Calculated properties

At the r2SCAN level, the nitrogen self-interstitial in β-Si3N4 (charge -1, C1 symmetry, atom: the defect's N, with 1 N and 2 Si as neighbours) (remark: the structure may be metastable in r2SCAN; the defect has a further local mode, which wasn't calculated) shows an on-site force constant (stiffest axis, with all other atoms held) of 37.7 eV/Å², an on-site force constant (middle axis, with all other atoms held) of 22.1 eV/Å² and an on-site force constant (softest axis, with all other atoms held) of 12.3 eV/Å². At the r2SCAN level, Au on Si's site next to interstitial H in diamond cubic Si (space group Fd-3m) (charge -2, C3v symmetry, atom: the defect's H, with 1 Au as neighbours) shows an on-site force constant (stiffest axis, with all other atoms held) of 13.9 eV/Å², an on-site force constant (middle axis, with all other atoms held) of 0.90 eV/Å², an on-site force constant (softest axis, with all other atoms held) of 0.87 eV/Å² and a harmonic zero-point energy with H less that with D of 53 meV. According to r2SCAN, the fluorine–nitrogen complex (F(C)–N(C)) in 4H-SiC (4H polytype, charge 0, C1 symmetry, atom: the defect's N, with 3 Si as neighbours) has an on-site force constant (stiffest axis, with all other atoms held) of 34.0 eV/Å², an on-site force constant (middle axis, with all other atoms held) of 26.4 eV/Å² and an on-site force constant (softest axis, with all other atoms held) of 13.2 eV/Å². At the r2SCAN level, Si on Hf's site next to interstitial F in monoclinic HfO2 (space group P21/c) (charge -1, C1 symmetry, atom: the defect's F, with 1 Si and 7 O as neighbours) shows an on-site force constant (stiffest axis, with all other atoms held) of 46.7 eV/Å², an on-site force constant (middle axis, with all other atoms held) of 9.46 eV/Å² and an on-site force constant (softest axis, with all other atoms held) of 9.06 eV/Å². According to r2SCAN, the nitrogen–phosphorus complex (N(O)–P(Si)) in quartz (SiO2) (space group No. 154) (charge +1, C1 symmetry, atom: the defect's N, with 1 P and 1 Si as neighbours) has an on-site force constant (stiffest axis, with all other atoms held) of 51.2 eV/Å², an on-site force constant (middle axis, with all other atoms held) of 10.4 eV/Å² and an on-site force constant (softest axis, with all other atoms held) of 6.67 eV/Å². At the r2SCAN level, Al on Zr's site next to interstitial H in monoclinic ZrO2 (space group P21/c) (charge -2, C1 symmetry, atom: the defect's H, with 3 Zr and 4 O as neighbours) shows an on-site force constant (stiffest axis, with all other atoms held) of 8.01 eV/Å², an on-site force constant (middle axis, with all other atoms held) of 6.46 eV/Å², an on-site force constant (softest axis, with all other atoms held) of 2.88 eV/Å² and a harmonic zero-point energy with H less that with D of 66 meV.